Calculated properties

1. gas-phase dissociative electron attachment e⁻ + Sc(NH2)(OEt)2 → Sc(NH2)(OEt)⁻ + OEt: PBE0-D3(BJ)//ωB97X-D3(BJ) (remark: not checked against measurements; a structure keeps a stray imaginary mode) thermodynamic threshold (T = 0 K) 4.21 eV
2. TiSi2 (Fddd), vacancy-mediated migration of Cd, occupying the Si lattice site, associated with a missing Si atom, lattice constants in the order c > b > a: optB86b-vdW on r²SCAN geometries (remark: not checked against measurements; activation energies built on it missed their lab check) activation energy for migration within the (001) plane 0.93 eV, upper bound on the migration barrier for three-dimensional diffusion 1.17 eV, highest transition-state energy among the impurity hops, referenced to the ground-state impurity–vacancy complex 0.88 eV
3. beta-Ga2O3 (C2/m), vanadium (V, which isn't a vacancy) on Ga's site, charge +1, spin 1/2, on the Ga site with 6 O at a mean 2.00 Å, about Cs symmetry, nucleus: Ga with 6 O at 1.92 to 2.15 Å, 3.15 Å from the atom with the most spin, mean of 2 alike: r²SCAN on HSE06 geometries ⁶⁹Ga quadrupole coupling constant 12.1 MHz, atomic spin population (Voronoi partitioning) 0.000 electrons
4. m-HfO2(010) with TiN(001) top and bottom electrodes and 7.5 additional O atoms per nm², added O atom (bonded to 4 Ti at 1.98 to 2.27 Å; 0.3 Å into the electrode from the electrode's outer plane) at interstitial O (0.3 Å into the electrode from the electrode's outer plane) in a stack: PBEsol ΔSCF on r²SCAN geometries (remark: atoms' shifts narrowly missed their lab check; one small model of the interface; includes a wider rearrangement of the stack; atoms move off their sites) O 1s BE (vs. E_F, calibrated to one measured line) 530.46 eV
5. anatase-type TiO2–HfO2 superlattice with (100) stacking, 2 and 1 cation planes in turn, stress-free, space group Imma, the ideal anatase cell's axes, single domain at 0 K and fixed strain: DFT (PBEsol) (remark: the same calculation in r2SCAN+rVV10 missed its lab check; functionals give different space groups) dielectric constant κ normal to the layers, averaged over the field range ±1 MV/cm 51.5, ΔP_⊥ at an out-of-plane field of 1 MV/cm 4.47 μC cm⁻², dielectric energy density under a field of 1 MV/cm applied normal to the layers 2.20 J/cm³
6. non-crystalline InGaZnO4 formed by cooling at 3 kelvin per picosecond, Zn atom (bonded to 4 O at 1.93 to 2.01 Å), sample 6, generated by quenching, no defect introduced: LAK on r²SCAN geometries (remark: such values missed their lab check; a learned potential made the glass) C_Q (e²qQ/h) of ⁶⁷Zn 13.1 MHz
7. aqueous Si–Si hydrolysis of the silicon model cluster Si(SiH3)F2–SiH3, no added explicit waters, c(etchant) = 1 mol dm⁻³, adduct-free direct pathway: LC-ωPBE-D3(BJ)/SMD//B3LYP-D4 (remark: this method missed its lab check) ΔG_RC relative to isolated reactants (T = 25 °C) 13.6 kJ/mol, Gibbs energy of the transition state relative to the separated reactants (Si-O forming, Si-Si breaking and H transfer, 25 °C) 152.8 kJ/mol, relative Gibbs energy of the post-reaction complex (25 °C, separated reactants as zero) -93.7 kJ/mol
8. pristine Cu(100), ordered monolayer of the thiol C11H22S (R-SH → RS* + ½ H2, R = undec-10-enyl): rev-vdW-DF2 (remark: not checked against measurements; without the metal adatoms that real thiolates bind; a small difference, which magnifies errors) reaction energy ΔE_r per molecule inserted into the monolayer (from 3.94 to 4.51 molecules/nm², negative if downhill) -2.2 eV, reaction energy ΔE_r per molecule inserted into the monolayer (from 4.51 to 5.26 molecules/nm², negative if downhill) -2.1 eV
9. wurtzite ZnO (P63mc), Ag–S defect pair (Ag_Zn–S_O), charge 0, spin 1/2, about C3v symmetry, nucleus: Zn with 4 O at 1.97 to 2.02 Å, 4.69 Å from the atom with the most spin: PBEsol on HSE06 geometries (remark: the isotropic part lacks core polarization) a_iso(⁶⁷Zn) 5.23 MHz, axial hyperfine parameter b(⁶⁷Zn) (where A∥ = a + 2b) 0.69 MHz
10. initially bare GaAs(110), then modified (added Cl: 3.0 per nm²), recoil ejection of GaCl from the surface, kick along the outward normal to the group GaCl as a whole with ligands that it shared with its neighbours, which has 3 Ga-As and 1 Cl-Ga bonds to the surface and whose Ga lies 1.91 Å below the highest atom, 1.35 nm² cell at 0 K: r2SCAN meta-GGA pre-kick mean Ga-As bond length to the surface 2.55 Å, r(Cl–Ga) of the bond to the substrate prior to the kick 2.33 Å, pre-kick Ga-Cl bond length in the group 2.56 Å, net charge of the group from Bader analysis before the impulse 0.12 e, pre-recoil Bader charge Q_B of the Ga that receives the kick 0.75 e, average net atomic charge (Bader) per As atom bonded to it before the recoil is applied -0.48 e
11. wurtzite AlN with Mg on 8.33% of the cation sites and Zr on 8.33% of the cation sites, (0001) film at 0% biaxial strain, one quasi-random Al40Mg4Zr4N48 cell, uniform polarization reversal through the layered hexagonal structure: DFT-LDA (remark: not checked against measurements) ferroelectric switching barrier 291.4 meV per formula unit, end-point energy difference of the switching path (final minus initial) at fixed dopant arrangement 3.2 meV per formula unit, spontaneous polarization P_s (half the switched charge along c) 124.0 μC cm⁻²
12. reaction Al(N(CH3)2)2(Cp)* → Al(N(CH3)2)2* + (Cp)* on Al-terminated NiAl(100): RPBE//rev-vdW-DF2 (remark: an adsorbate's ring lies on the surface, and has nearly left its metal) E_a from the adsorbed reactant 0.69 eV
13. Ni at a Σ = 11 (113)[1-10] symmetric tilt GB in body-centred cubic Mo, Γ = 1/0.99 atoms/nm²: r2SCAN meta-GGA (remark: this method missed its lab check) segregation energy at the most stable site, relative to a substitutional site in bulk Mo (negative = favorable segregation) -1.53 eV
14. α-Al2O3 (R-3c), Cl on O's site next to Ge on Al's site, charge +1, spin 1/2, about C1 symmetry, nucleus: O with 3 Al at 1.86 to 1.97 Å and 1 Ge at 2.21 Å, 2.21 Å from the atom with the most spin: PBEsol on HSE06 geometries (remark: this charge is never the stable one; the sign means little, as η is near 1) electric quadrupole interaction constant eQV_zz/h of O-17 -1.89 MHz
15. Ru-site Mg at the [1-10] symmetric tilt Σ3 (111) grain boundary in CsCl-type RuAl, Γ = 1/0.62 atoms/nm²: DFT (PBEsol) (remark: not checked against measurements; the fracture surfaces are metastable) solute-induced change in the work of separation per solute atom in the Rice-Wang model, lowest-energy site on either fracture surface (negative = embrittling) -2.87 eV
16. the reaction CH3CH2I* → C2H5* + I* on Rh(111) precovered with 2.5 Me-amd per nm², 1.57 nm² cell, Me-amd: N,N'-dimethylacetamidinate: harmonic transition-state theory on rev-vdW-DF2 (remark: this method missed its lab check on clean surfaces' barriers; any barrier to entering the layer is left out) log10 of the reactive sticking coefficient at 300 °C, neglecting site blocking by the layer 0.0
17. an extra Sb atom in amorphous Si3N4, charge +1, Fermi level at mid-gap, mean over cells' lowest sites: r2SCAN meta-GGA (remark: not checked against measurements; a learned potential made the glass; the guest binds to a flaw of the glass in some cells) solution energy relative to a free Sb atom 0.76 eV
18. an O vacancy with added 2 H near the interface of Al2O3 on In0.5Ga0.5As(110), 0.3 Å into the amorphous Al2O3 from interface 1, the upper (110) face of In0.5Ga0.5As against Al2O3: HSE06 hybrid DFT (remark: one site in one model) M_tot (spin) for charge state 0 0.00 Bohr magnetons
19. interstitial H near the interface of nitrided SiO2 on Si(110), distance 0.5 Å into a-SiO2 from interface 1, bonding: 1 N (charge +1), 1 Si (charge -1), E_F = VBM of Si, referenced to H2 molecules: HISS (remark: one site in one model; not checked against measurements) E_f (q = +1) -0.60 eV, E_f (q = -1) 2.50 eV
20. reaction SiH3N(CH3)2* → SiH2N(CH3)2* + H* on Si-terminated PtSi(011) (axes b < a < c) precovered with 3.8 CH3 per nm², supercell area of 1.58 nm²: RPBE//rev-vdW-DF2 (remark: the reactant is unbound in this method, so this means little) E_a from the adsorbed reactant 0.49 eV
21. 4H-SiC, complex of a substitutional vanadium impurity at the Si site and a C self-interstitial, 4H, k site of the Si sublattice, charge state +2 with S = 1/2, near-Cs symmetry: r²SCAN on HSE06 geometries net spin magnetization summed over all C sites 0.51 electrons, net spin magnetization summed over all Si sites 0.16 electrons, net spin magnetization summed over all V sites 0.33 electrons
22. α-cristobalite SiO2(101) with 4.9 single silanols per nm², reaction O-La(iPrCp)2* + O3 → O-La(iPrCp)(iPrCpO3)* (oxidant's insertion; following O-H* + La(iPrCp)3 → O-La(iPrCp)2* + iPrCpH; the grafted La is bonded to two O and two OH of the surface), 1.63 nm² cell: rev-vdW-DF2//r²SCAN+rVV10 (remark: not checked against measurements; a barrierless path may exist; a higher saddle may lie on the way; an electron probably moves on adsorption; one determinant describes ozone poorly; the reference surface relaxed to a lower form; the surface has already gained unpaired spins) forward reaction barrier from the adsorbed state 0.81 eV
23. C on O's site with added H near the interface of amorphous SiO2 on amorphous InGaZnO4 (model 2), a-InGaZnO4 side of interface 1, d = 3.7 Å: HSE06 hybrid DFT (remark: one site in one model; a metastable level; the glass itself may hold the carrier; includes a wider rearrangement of the stack; this method missed its lab check) thermodynamic transition level ε(+2/+1) relative to the valence band maximum of amorphous InGaZnO4 2.07 eV, thermodynamic transition level ε(0/-1) relative to the valence band maximum of amorphous InGaZnO4 1.74 eV
24. CCHNH2 on Co/Si-terminated CoSi2(110): optB88-vdW//rev-vdW-DF2 (remark: the same calculation in rev-vdW-DF2 missed its lab check) E_f [CH4(g)/NH3(g)/H2(g) reference] 2.37 eV